Calculated properties

With DFT (r2SCAN), we obtain for Zr2Mn2Co2SnPb [Pmn21] (2 + 2 superlattice) (remark: doubtful: the cells may be in different spin or electronic states, so their differences needn't come from the stated change) a ρ_calc of 9.045 g/cc, a ⟨dNN⟩ of 2.742 Å and an average bond length from Sn to its 8 closest atoms of 2.766 Å. Calculations on trigonal SnNi6Sb [P-3m1] (2 + 2 superlattice) with DFT (r2SCAN) yield a ρ_calc of 9.793 g/cc, a ⟨dNN⟩ of 2.552 Å, a lattice parameter a of 5.239 Å, a lattice parameter c of 8.455 Å, an average bond length from Sn to its 12 closest atoms of 2.628 Å and an average bond length from Sb to its 12 closest atoms of 2.621 Å. With DFT (r2SCAN), we obtain for orthorhombic Mo2SiP [Pmc2_1] (1 + 1 superlattice) a ρ_calc of 7.104 g/cc, a ⟨dNN⟩ of 2.482 Å, a lattice parameter a of 3.216 Å, a cell length b of 6.449 Å, a lattice parameter c of 5.657 Å and an average bond length from P to its 8 closest atoms of 2.553 Å. Calculations on MAX-phase V2CGe with DFT (r2SCAN) yield a ρ_calc of 6.599 g/cc, a ⟨dNN⟩ of 2.177 Å, a lattice parameter a of 3.001 Å, a lattice parameter c of 12.03 Å and an average bond length from Ge to its 12 closest atoms of 2.802 Å. In experiments on it, the density is 6.49 g/cm³ (theoretical density from lattice parameters) and a = 3, c = 12.25 Å (MAX phase). Calculations on orthorhombic Nb4ScZrHf2 [Cmm2] (1 + 1 superlattice) with DFT (r2SCAN) yield a ρ_calc of 8.806 g/cc, a ⟨dNN⟩ of 2.800 Å, a lattice parameter a of 3.378 Å, a cell length b of 5.032 Å, a lattice parameter c of 19.18 Å and an average bond length from Zr to its 14 closest atoms of 3.250 Å. Calculations on TaCuNiPd [P21/m] (1 + 1 superlattice) with DFT (r2SCAN) yield a ρ_calc of 12.52 g/cc, a ⟨dNN⟩ of 2.589 Å, a lattice parameter a of 4.598 Å, a cell length b of 4.442 Å, a lattice parameter c of 5.320 Å and a conventional unit-cell parameter β of 90.68 deg. With DFT (r2SCAN), we obtain for hexagonal AgAl [P-6m2] (3 + 3 superlattice) a ρ_calc of 6.742 g/cc, a ⟨dNN⟩ of 2.800 Å, a lattice parameter a of 2.895 Å, a lattice parameter c of 13.73 Å, an average bond length from Al to its 12 closest atoms of 2.846 Å and an average bond length from Ag to its 12 closest atoms of 2.883 Å. With DFT-PBEsol, we obtain for rhombohedral GaAlZnCoSc4 [R3m] (1 + 1 superlattice) a ρ_calc of 4.762 g/cc, a ⟨dNN⟩ of 2.765 Å, a lattice parameter a of 4.632 Å, a lattice parameter c of 22.57 Å, an average bond length from Ga to its 14 closest atoms of 3.030 Å and an average bond length from Al to its 14 closest atoms of 3.012 Å. Calculations on rhombohedral RbCsBr2Cl4 [R-3m] (1 + 1 superlattice) with hybrid DFT (HSE06) yield a ρ_calc of 3.194 g/cc, a ⟨dNN⟩ of 2.664 Å, a lattice parameter a of 6.299 Å, a lattice parameter c of 23.60 Å, an average bond length from Rb to its 8 closest atoms of 3.603 Å and an average bond length from Cs to its 8 closest atoms of 3.647 Å. Calculations on Ca4Cu3Ag3Ga2 [R-3m] (2 + 2 superlattice) with DFT (r2SCAN) yield a ρ_calc of 5.699 g/cc, a ⟨dNN⟩ of 2.805 Å, a lattice parameter a of 5.566 Å, a lattice parameter c of 53.03 Å, an average bond length from Ag to its 6 closest atoms of 2.832 Å and an average bond length from Cu to its 6 closest atoms of 2.704 Å. Calculations on orthorhombic InCr2Y2 [Cmmm] with DFT (r2SCAN) yield a ρ_calc of 6.082 g/cc, a ⟨dNN⟩ of 2.623 Å, a lattice parameter a of 3.411 Å, a cell length b of 13.89 Å, a lattice parameter c of 4.572 Å and an average bond length from Cr to its 2 closest atoms of 2.182 Å. With DFT-PBEsol, we obtain for orthorhombic TiZrSiGe [Pmmm] (1 + 1 superlattice) a ρ_calc of 6.036 g/cc, a ⟨dNN⟩ of 2.701 Å, a lattice parameter a of 3.790 Å, a cell length b of 3.849 Å, a lattice parameter c of 4.521 Å and an average bond length from Ge to its 12 closest atoms of 2.873 Å.